Simulation summary

[r2SCAN+rVV10 with HSE06 band edges] Im-3m Na(110) on P42/mnm RuIn3(101) (remark: this method failed a lab check: a barrier's change between two metals on one substrate): electron barrier = 0.387 eV, hole barrier = 0.172 eV
[r2SCAN+rVV10 with HSE06 band edges] P4/mmm FePt(001) on R-3m CuGaO2(01-12) (remark: this method failed a lab check: a barrier's change between two metals on one substrate): electron barrier = 1.18 eV, hole barrier = 1.26 eV
[r2SCAN+rVV10 with HSE06 band edges] Pb (111) [Fm-3m] on MoS2 (0001) [P6_3/mmc] (remark: this method failed a lab check: a barrier's change between two metals on one substrate): electron barrier = 0.346 eV, hole barrier = 1.10 eV
[r2SCAN+rVV10 with HSE06 band edges] W5Si3 (101) [I4/mcm] on BaSiO3 (001) [P2_12_12_1] (remark: this method failed a lab check: a barrier's change between two metals on one substrate): electron barrier = 1.58 eV, hole barrier = 4.88 eV